Simulation summary

formula & system & theory & remark & result \\
\hline
a-InGaO (In:Ga = 1:5) & Ga atom (bonded to 4 O at 1.84 to 1.90 Å), defect-free, quenched sample 1 & r2SCAN with semicore states & such values missed their lab check; a learned potential made the glass & gallium-71 quadrupolar coupling C_Q 22.5 MHz \\
non-crystalline InGaZnO4 & Ga atom (bonded to 4 O; 2.32 Å from the defect) at an O vacancy holding two H (charge +2; as one H on metal and a hydroxyl; the missing O was bonded to 3 In and 1 Ga; nearest metals In at 2.1 Å, In at 2.2 Å, Ga at 2.3 Å, In at 2.4 Å and Ga at 3.4 Å) & r2SCAN meta-GGA & such values missed their lab check; a learned potential made the glass & gallium-71 quadrupolar coupling C_Q -23.1 MHz; quadrupolar asymmetry parameter η_Q 0.58 \\